First-principles data

Crystal & Space group & Case & Theory & Remark & Result \\
\hline
Sc3CoAl3Sn2 & P-62m & (10-10) surface plane, slab thickness = 12.0 Å & DFT-PBEsol & - & workfunction 3.84 eV \\
Sn4PtSe10 & P-3m1 & Se_i×, 45-atom supercell, referenced to the pure elements & SevenNet-0 (machine-learned potential) & doubtful: it includes the strain energy of another functional's geometry & energy of formation 1.08 eV \\
Na4TlI5 & Immm & (001) surface plane, slab thickness = 11.5 Å & WC & - & calculated minimum vertical band gap 2.984 eV \\
Sr6N2OF3 & C2/m & (010) surface plane, slab thickness = 5.6 Å & DFT (r2SCAN) & doubtful: it includes the strain energy of another functional's geometry & γ_surf 1.01 J m-2 \\
gray As & R-3m & Sn_As, 1/54 substitution & PBEsol+D3 & doubtful: it includes the strain energy of another functional's geometry & ΔE_sub -0.31 eV \\
MgYAu2 & P4/mmm & (110) surface plane, slab thickness = 4.8 Å & HSE12s & - & calculated band-gap energy 0.00 eV \\
Ir3Ge & I4/mcm & V_Ir× (13-fold site), 32-atom cell, Ir-rich growth conditions & r2SCAN+D3(BJ)-ATM & - & energy of formation 1.44 eV \\
Ag3Cu2Al3 & R3m & - & DFT-PBEsol & without LO-TO splitting & top zone-centre optical mode 322 cm^-1 \\
V2NiSi2 & C2/m & (001) surface plane, slab thickness = 22.8 Å & DFT (r2SCAN) & - & γ_surf 2.59 J m-2 \\
Rh5CuAl4 & P4/mmm & (110) surface plane, slab thickness = 6.3 Å & DFT-PBEsol & - & calculated band-gap energy 0.00 eV \\
Au8CuGe2 & C2/m & (010) surface plane, slab thickness = 5.3 Å & hybrid DFT (HSE06) & - & calculated band-gap energy 0.00 eV \\
Au6Cu7 & R-3m & (10-11) surface plane, slab thickness = 12.6 Å & BEEF-vdW & doubtful & electronic DOS in a window of about ±0.2 eV centered on the Fermi energy 0.325 states/eV per atom \\
CaPtH4 & Immm & - & PET-MAD-S 1.6 (machine-learned potential) & - & GH 15.88 GPa; Young's modulus E in the Hill approximation 43.01 GPa; Poisson's ratio (Voigt–Reuss–Hill average) 0.354; aggregate compressional wave velocity VP 3.377 km/s; polycrystalline transverse sound velocity 1.605 km/s; Debye temperature ΘD from the average sound velocity 243.6 K \\
Mo4Cr & I4/m & - & hybrid DFT (HSE06) & - & electronic DOS in a window of about ±0.2 eV centered on the Fermi energy 0.466 states/eV per atom \\
TiAl & P3m1 & Ta_Ti (site 1 of 5), 1/20 substitution & DFT-PBEsol & - & ΔE_sub 0.35 eV \\
Ti3Sn & Pm-3m & Si_Ti, 1/24 substitution & MACE-MPA-0 (machine-learned potential) & - & ΔE_sub -0.33 eV \\
PtNiZn3 & C2/c & (001) surface, 8.6 Å film & HSE12 & - & workfunction 4.76 eV \\
MnIrCoAl & F-43m & (110) surface plane, slab thickness = 8.3 Å & DFT (r2SCAN) & - & magnetic moment per atom 1.25 μB/atom \\
Zr4C2SbS & P-6m2 & - & r2SCAN+SOC & doubtful: it includes the strain energy of another functional's geometry & ΔEf -1.27 eV/atom \\
Zr4PtAg & P4/mmm & - & EAM (force field) & - & elastic tensor component C44 61.03 GPa; Poisson's ratio (Voigt–Reuss–Hill average) 0.402; aggregate compressional wave velocity VP 4.176 km/s; polycrystalline transverse sound velocity 1.694 km/s; Debye temperature ΘD from the average sound velocity 206.3 K \\
MnIr4 & I4/m & (001) surface, 7.6 Å film & hybrid DFT (HSE06) & not the ground state & electronic DOS in a window of about ±0.2 eV centered on the Fermi energy 0.582 states/eV per atom; degree of spin polarisation around EF 25.01 %; maximum site-projected spin moment 4.501 μB \\
Zr2S3 & C2/m & neutral S vacancy (site 2 of 2), 30-atom cell, S-rich & r2SCAN+D3(BJ)-ATM & - & energy of formation 4.12 eV \\
ScAuSnS4 & Imma & - & MACE-MPA-0+D3(BJ) (machine-learned potential) & - & bulk modulus K 92 GPa \\
W2SeTe3 & Pmc21 & - & DFT (LDA) & doubtful: it includes the strain energy of another functional's geometry & ΔEf -0.19 eV/atom \\